First-principles data

Task: estimate the r²SCAN+rVV10 result for BaCl6NaTl in P312.
Answer: field gradient Vzz (Ba) -0.87 ×10²¹ V/m², field gradient's asymmetry (Ba) 0.00, quadrupole coupling size (Ba) 4.97 MHz, highest NQR line (Ba) 2.48 MHz, field gradient Vzz (Cl) 13.2 ×10²¹ V/m² and field gradient's asymmetry (Cl) 0.25

Q: What does r²SCAN+rVV10 give for cyclotriborazane (B3H12N3)?
A: The electrons per atom (filled shells, N 2p) is 4.1, the band centre from the valence band top (filled shells, N 2p) is -5.18 eV, the electrons per atom (filled shells, H 1s) is 0.7, the band centre from the valence band top (filled shells, H 1s) is -3.22 eV, the electrons per atom (filled shells, B 2p) is 2.1 and the band centre from the valence band top (filled shells, B 2p) is -2.11 eV.

Task: estimate the r2SCAN result for F8La2Sr in Cm.
Answer: distance to the next valence band 0.02 eV

Task: estimate the r2SCAN result for C6Yb in P63/mmc.
Answer: states at the Fermi level 0.25 per eV per atom

Task: estimate the r2SCAN result for C2SSnTi4 in P-6m2.
Answer: mean Bader basin volume (Ti) 9.3 Å³, mean Bader basin volume (Sn) 26.1 Å³, mean Bader basin volume (C) 13.7 Å³ and mean Bader basin volume (S) 18.7 Å³

Q: What does r2SCAN give for Al9Pd3Sr2 in C2/c?
A: The resistivity times mean free path along worst axis is 68.3 ×10⁻¹⁶ Ω m².

Q: What does r2SCAN give for Ir3La4Ni in Pmm2?
A: The bulk modulus is 80 GPa.

Task: estimate the r2SCAN result for AuCaGe in Imm2.
Answer: electrons per atom (filled shells, Au 5d) 9.7, band centre from the Fermi level (filled shells, Au 5d) -5.34 eV, electrons per atom (filled shells, Ge 4s) 1.6, band centre from the Fermi level (filled shells, Ge 4s) -9.03 eV, electrons per atom (filled shells, Ge 4p) 3.5 and band centre from the Fermi level (filled shells, Ge 4p) -3.33 eV